First-principles data

[r²SCAN+rVV10] Re2TiV(311) surface (Fm-3m): surface energy = 3.91 J/m^2
[DFT-r2SCAN] AlLaSi3(112) surface (I4mm): surface energy = 0.78 J/m^2
[DFT-PBE] Pt2Si(111) surface (Fm-3m): surface energy = 1.12 J/m^2
[r²SCAN+rVV10] B2LaN3(10-13) surface (P63/mcm) (remark: may be polar): surface energy = 1.79 J/m^2
[DFT-PBE] W2B (I4/mcm), (211) surface: surface energy = 3.10 J/m^2
[DFT-PBE] YbB2 (P6/mmm), (10-11) surface: surface energy = 1.48 J/m^2
[DFT-PBE] LiBaNiGe (P21/m), (100) surface, no spin: surface energy = 0.43 J/m^2
[DFT-PBE] B2Be2Ir(114) surface (I4/mmm): surface energy = 0.77 J/m^2
[DFT-r2SCAN] AcMgSi(001) surface (P4/nmm): surface energy = 0.76 J/m^2
[DFT-r2SCAN] Heusler InPd2Zr(110) surface: surface energy = 1.43 J/m^2
[DFT-r2SCAN] AcGeRu(001) surface (P4/nmm): surface energy = 0.37 J/m^2
[DFT-r2SCAN] Cu2KScSn2(0001) surface (R-3m): surface energy = 0.42 J/m^2